DFT results

4H-CSi, Mg-Si pair (Mg_{Si}–Si_{C}), 4H, charge state +3, S = 1/2, C(k) and Si(k) sites, approx. Cs symmetry | PBEsol on HSE06 geometries | combined contribution of all carbon atoms to the net spin magnetisation: 0.30 electrons | combined contribution of all magnesium atoms to the net spin magnetisation: 0.12 electrons | combined contribution of all silicon atoms to the net spin magnetisation: 0.58 electrons